Simulation summary

orthorhombic AgNa2O2Rb (Pnnm, #58)
functional: r2SCAN shifted to the HSE06 gap
photon energy hν at the 1 per micron onset of direct absorption: 3.69 eV
calculated absorption onset energy minus bandgap: 0.51 eV
photon energy hν at the 10 per micron onset of direct absorption: 4.18 eV
α_dir(589 nm): 0.00 per μm
ideal PCE at 0.5 μm absorber thickness (direct transitions only): 0.7 %

tetragonal Li2O15P2U3 (I4_1/amd, #141)
functional: r2SCAN shifted to the HSE06 gap
photon energy hν at the 1 per micron onset of direct absorption: 4.67 eV
calculated absorption onset energy minus bandgap: 0.20 eV
photon energy hν at the 10 per micron onset of direct absorption: 4.78 eV
α_dir(589 nm): 0.00 per μm
ideal PCE at 0.5 μm absorber thickness (direct transitions only): 0.0 %